At the HSE06 level, indium substituting for aluminum (In_Al) (3-fold site) in YAl3C3 [P63/mmc] (1 in 18) (remark: doubtful: it includes the strain energy of another functional's geometry) shows a substitution energy of 2.66 eV.

According to PET-OMAD-S (machine-learned potential), the ZrPdAg(11-20) surface [P63/mmc] (4.7 Å film) has a surface energy of 1.35 J/m2.